First-principles data

## BiSb3Te6 (010) (P2_1/m), 6.4 Å thick film
PBEsol results
mean distance to the nearest neighbour: 2.863 Å
distance between the film's outermost nuclei: 6.432 Å
shortest distance between two atoms: 2.762 Å

## Sc2V2O7 (C2/m), S substituting for O (2-fold site), 7.14% S
PBEsol+DMFT results
largest lasting moment of a d shell in the paramagnet: 1.012 μB
largest instantaneous moment of a d shell: 1.620 μB

## NiAuSn3 (001) (P2_1/c), 8.4 Å thick film
HSE06 results
density of states within about 0.2 eV of the Fermi level: 0.263 states/eV per atom

## Pt2PdB (100) (Cmcm), 6.7 Å thick film
r²SCAN+SOC results
remark: doubtful: it includes the strain energy of another functional's geometry
surface energy: 1.60 J/m2